compound & space group & case & functional & remark & result \\
\hline
TiO$_2$/GeO$_2$ superlattice (rutile phase, (001) stacking) & - & 5 + 1 cation planes per period, relaxed to zero stress, C2/m, axes of the ideal rutile cell chosen so that a ≤ b & DFT (PBEsol) & not checked against measurements & cell parameter a 4.568 angstrom; lattice parameter b 4.568 angstrom; unit cell parameter c 2.935 angstrom; formula-unit volume 30.62 Å3; greatest deviation of any interaxial angle from 90° 0.2 deg \\
the aqueous cleavage of the Si-N bond of SiH-NH at a corner of the cage Si4(NH)6, whose other corners bear H (a cluster model of silicon nitride) by water & - & 3 further explicit waters, in pure water, associative path & B3LYP-D4/C-PCM & this method missed its lab check; ωB97M-V's Si-N barriers are far below those from measured etch rates & Gibbs free energy rise ΔG (25 °C, between the two barrier-defining points of ωB97M-V) 70.8 kJ mol⁻¹ \\
baddeleyite-type hafnium oxide & - & Na-for-Hf substitution, net magnetization 1 μB (q = 0), 0 μB (q = -1), metastable geometry for q = 0 & hybrid DFT (HSE06) & - & acceptor level (0/-1) above E$_v$ 1.04 eV; acceptor level (0/-1) below E$_c$ 4.68 eV \\
aqueous cleavage of the B-O bond of B(OH)2-OSi(OH)3 (a cluster model of borosilicate glass) by acetic acid & - & plus 3 explicit H2O, etchant conc. 1 M, proceeding associatively & r²SCAN-D4/SMD//B3LYP-D4 & this method missed its lab check & overall free-energy barrier ΔG‡ (25 °C, largest climb from the reactants or any earlier minimum) 57.7 kJ mol⁻¹; log10 of the reaction rate per bond in 1/s from the Eyring equation at 25 °C with 1 M etchant 2.7 \\
InGaZnO$_4$ (R3m) containing 1.4×10²¹ cm⁻³ of Si_In defects (11.1% of In sites) & - & Ga and Zn on separate crystal planes, periodically arranged neutral dopants, cell fixed to the undoped r2SCAN one, spin-orbit interaction omitted & HSE06 on r²SCAN geometries & not checked against measurements & rms electron–impurity matrix element times supercell volume at momentum transfer 0.73 Å⁻¹, 1.51 eV from the band edge 52 eV Å³ \\
Si-site C near the boundary between SiO$_2$ and polar-face 4H-SiC & - & C-coordinated site (CN = 4) in 4H-SiC, d = 1.4 Å from interface 2, (000$\bar{1}$) C face in contact with SiO$_2$ & HISS & one site in one model; a metastable level in HSE06; the same calculation in HSE06 missed its lab check & thermodynamic charge-state transition energy (+1/0) measured from the valence band top of 4H-SiC 0.20 eV \\
tantalum nitride (TaN) & Fm$\bar{3}$m, #225 & sheared along [110] on (001), cell otherwise free to relax & DFT (r2SCAN) & in r2SCAN the structure is unstable, or nearly so, even before it's strained & stored elastic energy under 16.6% shear deformation 47.0 meV atom⁻¹; stored elastic energy under 17.5% shear deformation 51.4 meV atom⁻¹; stored elastic energy under 21% shear deformation 70.9 meV atom⁻¹; stored elastic energy under 24.5% shear deformation 96.7 meV atom⁻¹; stored elastic energy under 28% shear deformation 131.1 meV atom⁻¹; stored elastic energy under 31.5% shear deformation 174.2 meV atom⁻¹ \\
a-SiO$_2$ (4.1 OH/nm²) & - & band of the scissor of CH2 bonded to C and N (mixed with the antisymmetric deformation of CH3 bonded to N; the higher in wavenumber of 2 such; 2 modes per cell) at the reacting site after the step O-H* + Hf(NEtMe)4 → O-Hf(NEtMe)3* + HNEtMe, computational cell 1.5 nm² in area & r²SCAN+rVV10 & such values missed their lab check in r2SCAN+rVV10; one small patch, and a learned potential made the glass; the product may have lower forms & intensity-weighted harmonic frequency ΣI_iω_i/ΣI_i 1509 cm-1; vibrational wavenumber in the harmonic approximation with hydrogen exchanged for deuterium 1109 cm-1 \\
breakdown of CCCCC already adsorbed on Ni/Si-terminated NiSi(111) into CCCC* and adsorbed C & - & - & rev-vdW-DF2 & the surface itself rearranges & carbon–carbon distance in the transition structure (bond being broken) 1.97 angstrom; imaginary frequency of the transition state (magnitude, rigid slab) 349 cm-1; net Bader charge of the adsorbate at the transition state -4.35 e; ZPE(TS) − ZPE(reactant state) -0.08 eV \\
clean Co(0001) & - & reaction [C4H9S]* + MoO2Cl2 → Cl* + [C4H9S]MoO2Cl* at a full inhibitor layer of butanethiol (bound by BuSH → C4H9S* + ½ H2; 6.1 per nm²), less one molecule per cell,, 1.47 nm² surface unit cell, gas-phase pressure of 10 Pa & transition-state theory on optB88-vdW//r²SCAN+rVV10 & not checked against measurements; a higher saddle may lie on the way; no saddle was found; the products lie above the transition state; with estimated vibrations & log10(r$_{fwd}$ / s⁻¹) per site at 400 °C, reverse reaction neglected 4.2 \\
ZrO$_2$ with the monoclinic P21/c structure and dual cation substitution by Gd (3.12%) and Ta (3.12%) & - & σ = 0, single SQS configuration, Zr$_{30}$GdTaO$_{64}$ & HSE06 on r²SCAN+rVV10 geometries & not checked against measurements & relative energy (polar Pca2_1 phase = 0) -57.0 meV per formula unit \\
gas-phase dissociative ionization e⁻ + Hf(NHMe)4 → Hf(NHMe)3 + NHMe⁺ (rearranged) + 2 e⁻ & - & - & r²SCAN-D4//ωB97X-D3(BJ) & not checked against measurements & 0 K thermochemical threshold energy 10.20 eV \\
Zn$_{0.67}$Mg$_{0.33}$O in the wurtzite structure with 2.08% of its O atoms removed without charge compensation & - & σ = 0, monodomain, single SQS configuration, Zn$_{32}$Mg$_{16}$O$_{47}$ & DFT (PBEsol) & not checked against measurements & piezoelectric coefficient e$_{33}$ 1.34 C/m²; piezoelectric coefficient e$_{31}$ -0.60 C/m²; piezoelectric coefficient e$_{15}$ -0.43 C/m²; e$_{31}$,eff of a substrate-clamped thin film -1.31 C/m² \\
Ru(0001), with a quarter layer of O in hcp hollows (2×2) & - & surface Ru atom (bonded to O and 9 Ru, and to Cl of the adsorbate; 1.1 Å below the adsorbate-free surface's top heavy atom; one of 2 alike) beside the adsorbed product of the step HfCl4 → HfCl3* + Cl*, coverage 0.99 per nm² & r²SCAN+rVV10 & the product may have lower forms & ruthenium–oxygen bond length 2.03 angstrom; minimum Ru–Ru bond length 2.58 angstrom; d$_{max}$(Ru–Ru) 2.85 angstrom; interatomic distance of the Ru-Cl bond (substrate to adsorbate) 2.51 angstrom \\
Al$_2$O$_3$ on In$_3$GaZn$_2$O$_8$ (both amorphous) & - & Ga atom (bonded to 5 O at 1.91 to 2.12 Å; 1.0 Å into the amorphous In3GaZn2O8 from the interface) in a stack & PBEsol ΔSCF on HSE06 geometries & atoms' shifts narrowly missed their lab check; one small model of the interface & Ga 2p CLS vs. mean BE inside a-In$_3$GaZn$_2$O$_8$ 0.35 eV; Ga 2p XPS shift (initial-state part, referenced to the average peak position inside the amorphous In$_3$GaZn$_2$O$_8$ film) 0.24 eV; core-hole screening contribution to the Ga 2p shift with respect to the average line in the interior of the amorphous In$_3$GaZn$_2$O$_8$ 0.11 eV \\
a-InGaZnO$_4$ cooled at a rate of 270 × 10¹² K/s & - & H atom (of a hydroxyl; nearest O at 0.991 and 1.71 Å; its O has Zn at 1.94 Å (which has 4 O), Ga at 2.13 Å (5 O), In at 2.39 Å (6 O)) at interstitial H (charge -1; as a hydroxyl; nearest metals Zn at 2.1 Å, Ga at 2.3 Å, Ga at 2.5 Å, In at 2.9 Å and In at 3.2 Å) & HSE06 on r²SCAN geometries & such values missed their lab check, which had only other elements; a learned potential made the glass; metals trap two of the electrons, and in HSE06 such forms are almost never as stable as charge +1; includes a lasting rearrangement of the glass & ²H quadrupolar coupling constant (C_Q) 0.214 MHz; asymmetry parameter η of the electric field gradient tensor 0.12 \\
m-zirconia & - & F-for-O substitution, charge 0, spin 1/2, on the O site with 3 Zr at a mean 2.09 Å, about C1 symmetry, nucleus: Zr with 7 O at 2.06 to 2.25 Å, 3.41 Å from the atom with the most spin & r²SCAN on HSE06 geometries & not checked against measurements & quadrupolar coupling constant of ⁹¹Zr -26.1 MHz \\
gas-phase dissociative ionization e⁻ + ZnMe(SiCl3) → Zn(SiCl3)⁺ + CH3 + 2 e⁻ & - & - & PBE0-D3(BJ)//ωB97X-D3(BJ) & not checked against measurements & 0 K thermochemical threshold energy 10.20 eV \\
surface decomposition of CH$_2$CH* to CH$_2$C* + H* on the Si termination of tetragonal-phase MoSi$_2$(112) & - & - & harmonic transition-state theory on RPBE//rev-vdW-DF2 & the surface itself rearranges & log10 of the forward rate coefficient in s⁻¹ at 200 °C -0.6; log10 of the forward rate coefficient in s⁻¹ at 300 °C 1.5; log10 of the forward rate coefficient in s⁻¹ at 400 °C 3.1; 300 °C reverse rate constant per site at unit coverages, log10(k/s⁻¹) 3.0 \\
equilibrium in water between reactants [Sb(OH)$_4$]⁻ + C$_2$H$_5$NO$_2$ and products [Sb(C$_2$H$_4$NO$_2$)(OH)$_3$]⁻ + H$_2$O & - & ligand, in any protonation state: glycinate & DLPNO-CCSD(T)/CBS//B3LYP-D4 plus ωB97M-V/SMD solvation with no outer waters & not checked against measurements, and ωB97M-V/SMD's mean absolute error on binding constants is 8.1 log units & log_10 K (25 °C) 4.6 \\
aluminum (Al) & Fm$\bar{3}$m, #225 & Cu on Al's site at the intrinsic stacking fault on (111) & r²SCAN (VASP) & - & relaxation volume far from the fault -5.2 Å3 \\
stepped Si(001)-(2×1) with rebonded SB steps, H-terminated except at the reaction site & - & reaction GeH3SiH3(g) → GeH2SiH3* + H* (dissociative adsorption) at two neighbouring rebonded atoms at a step's foot (bare Si and bare Si), slab model with a 4.73 nm² lateral cell & r²SCAN+rVV10 & - & d(Ge–Si) at the TS (bond formed) 3.43 angstrom; d(H–Si) at the TS (bond formed) 1.69 angstrom; R(Ge-H) in the transition-state geometry, bond broken 1.72 angstrom; lower bound on the imaginary mode frequency at the first-order saddle point 34 cm-1 \\
wurtzite-type Al$_{0.67}$Sc$_{0.33}$N containing Si at 18.8% of cation sites and charge-balancing cation vacancies at 6.25% of cation sites & - & σ = 0, single SQS configuration, Al$_{20}$Sc$_{16}$Si$_9$N$_{48}$ & r²SCAN+rVV10 & - & mean net Bader charge of Al 2.49 e; mean net Bader charge of Sc 1.88 e; mean net Bader charge of Si 3.15 e; mean net Bader charge of N -2.26 e \\
bare C54-TiSi2(001) & - & reaction Hf(NEtMe)4 → C12H31HfN4* + H* (by C-H scission, with further changes of bonds; Hf(NEtMe)4 = tetrakis(ethylmethylamido)hafnium), 1.57 nm² cell, gas at 10 Pa & transition-state theory on r²SCAN+rVV10 & this method missed its lab check on sticking probabilities; assumes that the H is carried off; includes a rearrangement of the surface; other bonds change too; the slab has a lower form & log10 of the net rate per site in s⁻¹ at 150 °C, ignoring competing reactions -0.3; log10 of the net rate per site in s⁻¹ at 250 °C, ignoring competing reactions 2.0; log10 of the net rate per site in s⁻¹ at 350 °C, ignoring competing reactions 3.4; log10 of the net rate per site in s⁻¹ at 450 °C, ignoring competing reactions 3.9 \\
polar orthorhombic (Pca21) Hf$_{0.5}$Zr$_{0.5}$O$_2$ with Cd on 3.12% of the cation sites and compensating vacancies on 1.56% of the O sites & - & σ = 0, single SQS configuration, Zr$_{16}$Hf$_{15}$CdO$_{63}$ & r²SCAN+rVV10 & - & volume/cation 33.63 Å3; ⟨δ$_{polar}$⟩ of the anions from fluorite sites 0.278 angstrom \\
gas-phase dissociation AlH(NEtMe)⁻ → AlH⁻ + NEtMe & - & - & ωB97M-V//ωB97X-D3(BJ) & not checked against measurements & E$_{diss}$ at 0 K 3.37 eV \\
third transition state in the aqueous cleavage of the Si-N bond of Si(OH)3-N(SiH3)2 (a cluster model of silicon nitride) by water & - & 3 further explicit waters, in pure water, associative path; at this point: Si-N breaks & B3LYP-D4/C-PCM & - & Si–N distance to the leaving group 2.339 angstrom; magnitude of the imaginary vibrational frequency 165 cm-1 \\
amorphous WO3 with 4.1 OH per nm² (a model of tungsten's native oxide) versus methylated amorphous SiO2 (a model of SiOCH), with 2.8 Si-CH3 and 1.4 OH per nm² & - & initial uptake of bis(ethylcyclopentadienyl)ruthenium after the inhibitor trimethoxy(propyl)silane (100 Pa; a full layer wherever it stays), precursor supplied at 10 Pa & transition-state theory on r²SCAN+rVV10 (no better than guessing on published processes) & this method missed its lab check on sticking probabilities; first steps on ideal surfaces, not a film's selectivity; one patch of a glass that a learned potential made; the slab may have a lower form; this approach missed its lab check on selectivity; uptake on SiOCH may be too high; uptake on oxidised W is rough & log₁₀ of the uptake-rate ratio of oxidized W to SiOCH at 250 °C -11.7; log₁₀ of the uptake-rate ratio of oxidized W to SiOCH at 350 °C -10.7 \\
SiH3I adsorbed on Si-terminated TaSi2(10-12) & - & - & rev-vdW-DF2 & this method missed its lab check & ΔE$_{ads}$ (negative for stable adsorption) -0.42 eV; formation energy relative to SiH$_4$(g), HI(g) and H$_2$(g) -1.07 eV \\
clean Mo(110) & - & MoCl5 adsorbed on a full inhibitor layer of trimethoxy(phenyl)silane (bound by SiPh(OMe)3 → SiC9H13O3* + ½ H2; 1.3 per nm²), less one molecule per cell,, 1.54 nm² surface unit cell, gas-phase pressure of 10 Pa & transition-state theory on r²SCAN+rVV10 & not checked against measurements; a better pose may have been missed; the adsorbed precursor is ionized, so this holds only at about one per cell; with estimated vibrations & log₁₀ of the equilibrium fractional surface coverage of the undissociated molecule at 400 °C, reactions excluded -3.9 \\
AlH(CH$_3$)$_2$* → AlH(CH$_3$)* + CH$_3$* on the Al/Ni-terminated NiAl(110) surface with 12.8 preadsorbed Al atoms/nm² & - & slab area 0.94 × 10⁻¹⁴ cm² per cell & harmonic transition-state theory on RPBE//rev-vdW-DF2 & the surface itself rearranges & log10 of the forward rate coefficient in s⁻¹ at 200 °C 10.7; log10 of the forward rate coefficient in s⁻¹ at 300 °C 11.0; log10 of the forward rate coefficient in s⁻¹ at 400 °C 11.3; log10 of the reactive sticking probability at 300 °C -0.3 \\
gaseous Sc(tfac)3 & - & tfac: trifluoroacetylacetonato & PBE0-D3(BJ) & - & shortest centre–ligand Sc–O bond length 2.082 angstrom; longest Sc–O distance from central atom to ligand 2.093 angstrom; q$_{IAO}$ of the central Sc 1.49 e; QTAIM charge on the central Sc 2.22 e \\